{"compound": "OH-terminated amorphous Al2O3 (7.2 OH nm⁻²)", "system": "reaction [C5H7O2]* + Ru(tmm)(CO)3 → [C5H7O2]Ru(tmm)(CO)2* + CO (Ru(tmm)(CO)3 = tricarbonyl(trimethylenemethane)ruthenium) at a full inhibitor layer of acetylacetone (enol) (bound by Hacac + OH* → C5H7O2* + H2O; 3.6 per nm²), 1.11 nm² cell", "method": "HSE06-D3(BJ)//r²SCAN+rVV10", "remark": "not checked against measurements; an unconfirmed saddle; one patch of a glass that a learned potential made; the slab has a lower form", "transition-state energy (relative to the separated reactants) [eV]": 1.33, "activation barrier (from the adsorbed state) [eV]": 1.91}
{"compound": "cubic SrTiO3", "system": "Zn_{Sr} defect", "method": "r²SCAN with HSE06 band edges", "remark": "the carriers may be the host's own; a charge may not be stable; the host's gap is unsure; the carriers probably lie mostly on the host's atoms", "transition level above valence band (+2/0) [eV]": 0.67, "transition level below conduction band (+2/0) [eV]": 2.66}
{"compound": "HfO2 + 3.12 at.% Ca (cation basis), orthorhombic Pbca, antipolar, with 1.56% of O sites empty to balance the dopant charge", "system": "clamped to the polar phase's (111) plane at -2% biaxial strain, in its own lowest orientation, one quasi-random Hf31CaO63 cell", "method": "r²SCAN+rVV10", "remark": "not checked against measurements", "shortest edge of the pseudocubic cell [Å]": 4.967, "middle edge of the pseudocubic cell [Å]": 5.035, "longest edge of the pseudocubic cell [Å]": 5.190}
{"compound": "amorphous Si3N4 with 4.3 NH2 and 4.3 NH per nm²", "system": "reaction N-H* + HfI4 → N-HfI3* + HI at a full inhibitor layer of acetic acid (bound by AcOH + NH2* → C2H3O2* + NH3; 4.3 per nm²), 1.16 nm² cell", "method": "ωB97M-V//r²SCAN+rVV10", "remark": "not checked against measurements; its edge-sharing tetrahedra may be unusually reactive; one patch of a glass that a learned potential made; the slab has a lower form", "transition-state energy (relative to the separated reactants) [eV]": 0.00, "activation barrier (from the adsorbed state) [eV]": 1.70, "shift of the transition-state energy by the inhibitor (inhibited less uninhibited surface, each at its best site) [eV]": 1.53, "reaction energy (from the separated reactants to the adsorbed products) [eV]": -0.48, "reaction energy (from the separated reactants to the separated products) [eV]": -0.46}
{"compound": "the gas-phase reaction B(OiPr)3 → B(OiPr)2 + OiPr", "method": "a collision-limit estimate on ωB97M(2)//PBE0-D3(BJ)", "remark": "not checked against measurements", "log10 of an upper bound on the high-pressure rate constant in s⁻¹ (200 °C)": -41.9, "log10 of an upper bound on the high-pressure rate constant in s⁻¹ (300 °C)": -30.9, "log10 of an upper bound on the high-pressure rate constant in s⁻¹ (400 °C)": -23.1}
{"compound": "Σ25 (534)[11-2] symmetric tilt grain boundary in fcc Ir", "method": "LAK + Landauer transport", "remark": "the same calculation in r2SCAN missed its lab check", "specific resistance [fΩ m²]": 0.620, "mean electron reflection probability [%]": 54.2, "Landauer conductance per area [×10¹⁵ S/m²]": 0.8734}
{"compound": "free-standing (112) slab of tetragonal (P42/nmc) ZrO2 with 16 cation layers", "system": "indexed on a 3.6 × 3.6 × 5.2 Å cell, bare", "method": "r²SCAN+rVV10", "remark": "not checked against measurements", "mean cation Bader charge in cation layer 1 (counted from the surface, mean of both faces) [e]": 2.60, "mean cation Bader charge in cation layer 2 (counted from the surface, mean of both faces) [e]": 2.66, "mean cation Bader charge in cation layer 3 (counted from the surface, mean of both faces) [e]": 2.69, "mean cation Bader charge in cation layer 4 (counted from the surface, mean of both faces) [e]": 2.68, "mean cation Bader charge in cation layer 5 (counted from the surface, mean of both faces) [e]": 2.69, "mean cation Bader charge in cation layer 6 (counted from the surface, mean of both faces) [e]": 2.69}
{"compound": "(110)-oriented rock-salt MgO/BeO superlattice", "system": "3 and 1 cation planes in turn, stress-free, space group Pm, pseudocubic axes a ≤ b, single domain at 0 K and fixed strain", "method": "r²SCAN+rVV10 with PBEsol's Born charges and ε∞", "remark": "not checked against measurements; r2SCAN+rVV10 misses the rise in permittivity seen in real (Be,Mg)O films", "mean static permittivity": 9.01, "static permittivity normal to the layers": 8.09, "static permittivity along a": 8.51, "static permittivity along b": 8.51, "static permittivity along c": 10.0}
{"compound": "Ru(0001) surface with a 1/4 ML p(2×2) oxygen adlayer in hcp hollow sites", "system": "Cr atom (in C5CrO5; bonded to 5 C, and to 3 Ru of the surface) of reacted Cr(CO)6 (split into C5CrO5 (on Ru) and CO (on Ru)), coverage 0.99 per nm²", "method": "r²SCAN on r²SCAN+rVV10 geometries", "remark": "other products may be lower", "Bader charge of Cr (ground state) [e]": 1.14, "Bader charge of Cr (with the core hole, counting its charge) [e]": 0.87, "adsorbate's gain of Bader electrons with the core hole (which overstates the charge transfer)": 0.98}
{"compound": "Pbcn-phase HfO2 supercell with 3.12 Al and 3.12 Gd substituents per 100 cation sites and 1.56 charge-compensating vacancies per 100 O sites", "system": "stress-free, one quasi-random Hf30AlGdO63 cell", "method": "r²SCAN+rVV10", "mean Bader charge of Al [e]": 2.58, "mean Bader charge of Hf [e]": 2.73, "mean Bader charge of Gd [e]": 2.22, "mean Bader charge of O [e]": -1.38}
{"compound": "amorphous SiO2 surface with 4.1 OH groups per nm²", "system": "band of the scissor of CH2 bonded to two C (mixed with the antisymmetric deformation of CH3 bonded to C; one mode per cell) at the reacting site after the step O-H* + Si(nPr)Cl3 → O-Si(nPr)Cl2* + HCl, 1.5 nm² cell", "method": "GGA-PBEsol", "remark": "not checked against measurements; one small patch, and a learned potential made the glass; the product may have lower forms", "infrared intensity (per cell, field normal to the surface) [km/mol]": 0.3}
{"compound": "Pd5CdP", "space_group": "P4/mmm, #123", "system": "r2SCAN structure", "method": "r²SCAN + Boltzmann transport with a constant relaxation time", "remark": "this method missed its lab check on Hall coefficients for a constant mean free path; the mean Hall coefficient's sign depends on the scattering that is assumed", "ordinary weak-field Hall coefficient at 295 K (negative if electron-like) (field along a) [×10⁻¹⁰ m³/C]": 0.735, "ordinary weak-field Hall coefficient at 295 K (negative if electron-like) (field along c) [×10⁻¹⁰ m³/C]": -2.20, "ordinary weak-field Hall coefficient at 295 K (negative if electron-like) (averaged over directions) [×10⁻¹⁰ m³/C]": -0.244}
{"compound": "gas-phase reaction SiH2Cl2 + (CH3)2NNH2 → SiH2ClNHN(CH3)2 + HCl", "method": "CCSD(T)//ωB97X-D3(BJ)", "reaction enthalpy at 298 K [kJ/mol]": 19.7}
{"compound": "O vacancy filled by one H in amorphous In-Ga-Zn oxide, In:Ga:Zn atomic ratio 2:1:3", "system": "mean over sites", "method": "HSE", "remark": "a learned potential made the glass; not checked against measurements; the RPA puts such levels lower in energy; leaves out sites that trap nothing, so probably too deep for the whole film; some of its traps are shallow in r2SCAN, and may ionise in a larger cell", "transition level below conduction band (+1/-1) [eV]": -0.81, "transition level below conduction band (+1/-1, after any downhill hop at each charge) [eV]": -0.87}
{"compound": "Hf on In's site with added H near the interface of amorphous Al2O3 on amorphous In3GaZn2O8", "system": "2.4 Å into the amorphous In3GaZn2O8 from interface 1", "method": "r²SCAN", "remark": "one site in one model; this method missed its lab check", "O-H bond length (charge state +2) [Å]": 0.972, "harmonic O-H stretch wavenumber (charge state +2) [cm-1]": 3642, "anharmonic O-H stretch wavenumber (charge state +2) [cm-1]": 3454, "harmonic O-D stretch wavenumber (charge state +2) [cm-1]": 2651, "anharmonic O-D stretch wavenumber (charge state +2) [cm-1]": 2551}
{"compound": "gas-phase reaction Rh(acac)(chd) → Rh(chd) + acac", "system": "acac: acetylacetonato, chd: 1,3-cyclohexadiene", "method": "PBE0-D3(BJ)", "remark": "not checked against measurements; a structure keeps a stray imaginary mode", "bond dissociation enthalpy at 298 K [kJ/mol]": 433.5, "reaction entropy at 298 K and 1 bar [J/(mol K)]": 226}
{"compound": "δ-ZnCl2(100)", "system": "top Zn atom (originally bonded to 4 Cl) carrying 1 OCH3 (the surface has 1 Cl fewer), 1.82 nm² cell", "method": "r²SCAN+rVV10", "Bader charge of the Zn atom [e]": 1.24, "total Bader charge of the ligands [e]": -0.64, "outward displacement of the Zn atom [Å]": -0.10, "length of the Zn atom's shortest bond to the surface [Å]": 2.25, "number of the Zn atom's remaining bonds to the surface": 3}
{"compound": "pair of bare Ru(0001) and, as its reference, amorphous HfO2 with 6.7 OH/nm²", "system": "initial uptake of tetrakis(dimethylamido)hafnium after the inhibitor diethyl sulfide (100 Pa; a full layer wherever it stays), precursor at 10 Pa", "method": "transition-state theory on r²SCAN+rVV10 (no better than guessing on published processes)", "remark": "this method missed its lab check on sticking probabilities; first steps on ideal surfaces, not a film's selectivity; one patch of a glass that a learned potential made; this approach missed its lab check on selectivity; uptake on Ru(0001) is rough", "log10 of the uptake rate on Ru(0001) over that on HfO2 (150 °C)": -12.0, "log10 of the uptake rate on Ru(0001) over that on HfO2 (250 °C)": -11.7, "log10 of the uptake rate on Ru(0001) over that on HfO2 (350 °C)": -11.5}
{"compound": "amorphous In-Ga-Zn oxide (In:Ga:Zn = 3:1:1)", "system": "Ga atom (with a share of the trapped electrons; neighbours O at 1.83, 1.85 and 1.90 Å; nearest metal In at 2.64 Å; 2.47 Å from the defect) at an O vacancy holding one H (charge -1; as H on metal; the missing O was bonded to 2 In and 2 Zn; nearest metals Zn at 2.0 Å, In at 2.3 Å, In at 2.4 Å, Ga at 2.5 Å and Zn at 2.6 Å)", "method": "LAK on r²SCAN geometries", "remark": "such values missed their lab check; a learned potential made the glass; it may ionize in a larger cell; metals trap two of the electrons, and in HSE06 such forms are almost never as stable as charge +1", "quadrupole coupling C_Q of ⁷¹Ga [MHz]": 17.0, "field-gradient asymmetry η": 0.64}
{"compound": "an isolated pair of neutral Rb and Nb atoms", "system": "lowest electronic state found, relative to the separate atoms", "method": "scalar-relativistic r²SCAN", "remark": "not checked against measurements", "interaction energy (2.2 Å apart) [eV]": 1.351, "interaction energy (2.4 Å apart) [eV]": 0.213, "interaction energy (2.6 Å apart) [eV]": -0.331, "interaction energy (2.8 Å apart) [eV]": -0.586}
{"compound": "molecular N2 at an interstitial site in a-Ga-Zn-O (Ga:Zn atomic ratio 1:1)", "system": "at a site beside a void where it rests at charge 0 as an N2 molecule, with N bonded to no metal, and N bonded to no metal, Fermi level at the conduction band minimum, against N2 gas", "method": "HSE06 (relaxed in HSE06)", "remark": "a learned potential made the glass; not checked against measurements; without dispersion; one site in one model", "formation energy (charge 0) [eV]": 1.44}
{"compound": "InGaZnO4", "space_group": "P2/m", "system": "Mn on Ga's site, with its cations ordered, net spin 2 μB at charge +2 and 3 μB at charge +1", "method": "DD-r²SCAN", "remark": "such values missed their lab check", "vertical emission energy if radiative (electron capture at charge +2) [eV]": 2.28, "vertical photoionization energy (hole release from charge +2) [eV]": 1.80}
{"compound": "O-vacancy defect in amorphous Ga2O3", "system": "mean over samples", "method": "HSE06 (relaxed in HSE06) + transition-state theory with r²SCAN prefactors", "remark": "a learned potential made the glass; not checked against measurements", "log10 of the defect's diffusivity in cm²/s (at 100 °C, Fermi level at the conduction band minimum, with trapping at charge 0)": -33.1, "log10 of the defect's diffusivity in cm²/s (at 200 °C, Fermi level at the conduction band minimum, with trapping at charge 0)": -26.3, "log10 of the defect's diffusivity in cm²/s (at 300 °C, Fermi level at the conduction band minimum, with trapping at charge 0)": -21.8, "log10 of the defect's diffusivity in cm²/s (at 400 °C, Fermi level at the conduction band minimum, with trapping at charge 0)": -18.6}
{"compound": "gas-phase dissociative ionization e⁻ + TiEtCl3 → TiEtCl2⁺ + Cl + 2 e⁻", "method": "r²SCAN-D4//ωB97X-D3(BJ)", "remark": "not checked against measurements", "thermochemical threshold energy at 0 K [eV]": 11.85}